- cubic Ge [Fd$\bar{3}$m], Sn dopant at an Ge lattice site, 1/2⟨110⟩{001} Lomer edge dislocation,, Burgers vector 1/2⟨110⟩, line along ⟨110⟩, glide plane (001), core structure: 5/7 ring, one defect per 16.1 Å of line: r2SCAN (remark: this method missed its lab check in Si; the clean dislocation would itself be charged; the crystal between the cell's cores is strongly sheared) defect–dislocation interaction energy at defect charge q = 0, with attraction counted as positive 0.68 eV
- cubic Si [Fd$\bar{3}$m], Ni_Si at the extrinsic Frank partial, Burgers vector 1/3⟨111⟩, line along ⟨110⟩, fault plane (111), core structure: 5/7 ring, with every atom fourfold, one defect per 15.4 Å of line: HSE06 on r2SCAN geometries (remark: the same calculation in r2SCAN missed its lab check) defect–dislocation binding energy at E$_{F}$ = E$_{V}$ + 0.19 eV, positive for attraction 1.92 eV, defect–dislocation binding energy at E$_{F}$ = E$_{V}$ + 0.8 eV, positive for attraction 1.84 eV
- hexagonal AlN [P6$_{3}$mc], Al-site Si at a c-type TSD, Burgers vector [0001], line along [0001], lowest core structure found, one defect per 10.0 Å of line: r2SCAN (remark: this method missed its lab check in Si) defect–dislocation interaction energy at defect charge q = +1, with attraction counted as positive 0.73 eV
- hexagonal SiC [P6$_{3}$mc], aluminum replacing silicon at the carbon-core 30° Shockley partial basal dislocation, 4H polytype, Burgers vector 1/3⟨1-100⟩, line along ⟨11-20⟩, glide plane (0001), core structure: glide set, with its core atoms paired along the line, one defect per 12.3 Å of line: HSE06 on r2SCAN geometries (remark: the same calculation in r2SCAN missed its lab check in Si) defect–dislocation interaction energy at defect charge q = -1, with attraction counted as positive 0.38 eV
- cubic W [Im$\bar{3}$m], interstitial oxygen atom at the 1/2⟨111⟩ edge dislocation, Burgers vector 1/2⟨111⟩, line along ⟨112⟩, glide plane (110), one defect per 7.7 Å of line: RPBE on PBEsol geometries (remark: the same calculation in r2SCAN missed its lab check) defect–dislocation interaction energy, with attraction counted as positive 2.74 eV
- cubic Ir [Fm$\bar{3}$m], rhenium replacing iridium at the 60-degree (1/2)⟨110⟩ dislocation, Burgers vector 1/2⟨110⟩, line along ⟨110⟩, glide plane (111), one defect per 8.1 Å of line: RPBE on PBEsol geometries (remark: the same calculation in r2SCAN missed its lab check in other metals) defect–dislocation interaction energy, with attraction counted as positive 0.14 eV
- cubic GaAs [F$\bar{4}$3m], Mn_Ga at the Ga core of the 90° Shockley partial dislocation, Burgers vector 1/6⟨112⟩, line along ⟨110⟩, glide plane (111), core structure: glide set, with the double-period reconstruction, one defect per 16.0 Å of line: HSE06 on r2SCAN geometries (remark: the same calculation in r2SCAN missed its lab check in Si; includes the potential of a charged line, which depends on the cell) defect–dislocation binding energy at E$_{F}$ = E$_{V}$ + 0.45 eV, positive for attraction 0.75 eV, defect–dislocation binding energy at E$_{F}$ = E$_{V}$ + 1.19 eV, positive for attraction 0.19 eV
- GaN [P63mc], O on N's site at the threading edge (a-type) dislocation, Burgers vector 1/3⟨11-20⟩, line along [0001], glide plane (1-100), core structure: 5/7 ring, one defect per 10.4 Å of line: dielectric-dependent r2SCAN hybrid on r2SCAN geometries (remark: the same calculation in r2SCAN missed its lab check in Si) E$_{bind}$ to the dislocation, positive when bound, E$_{F}$ at 51% of E$_{g}$ from the valence band maximum, q$_{core}$ = 0 and q$_{bulk}$ = +1 1.30 eV
- cubic Ni [Fm$\bar{3}$m], interstitial carbon atom at the 1/2⟨110⟩ edge dislocation, Burgers vector 1/2⟨110⟩, line along ⟨112⟩, glide plane (111), one defect per 8.7 Å of line: r2SCAN on RPBE geometries (remark: this method missed its lab check) defect–dislocation interaction energy, with attraction counted as positive 0.57 eV
- cubic GaP [F$\bar{4}$3m], interstitial Ni at the core of the 30° Shockley partial dislocation with P core atoms, Burgers vector 1/6⟨112⟩, line along ⟨110⟩, glide plane (111), core structure: glide set, with its core atoms paired along the line, one defect per 15.4 Å of line: r2SCAN (remark: this method missed its lab check in Si; includes the potential of a charged line, which depends on the cell) E$_{b}$ to the dislocation (E$_{b}$ > 0 attractive), E$_{F}$ at midgap, q$_{core}$ = -1, q$_{bulk}$ = 0 0.89 eV
- hexagonal Co [P6$_{3}$/mmc], Cu at an Co lattice site, (0001)⟨11-20⟩ edge dislocation,, Burgers vector 1/3⟨11-20⟩, line along ⟨1-100⟩, glide plane (0001), one defect per 8.7 Å of line: r2SCAN on RPBE geometries (remark: this method missed its lab check in other metals; this method wrongly puts fcc cobalt below hcp) defect–dislocation interaction energy, with attraction counted as positive -0.04 eV
- cubic Cu [Fm$\bar{3}$m], argon replacing copper at the 60-degree (1/2)⟨110⟩ dislocation, Burgers vector 1/2⟨110⟩, line along ⟨110⟩, glide plane (111), one defect per 7.6 Å of line: PBEsol (remark: the same calculation in r2SCAN missed its lab check) defect–dislocation interaction energy, with attraction counted as positive 0.76 eV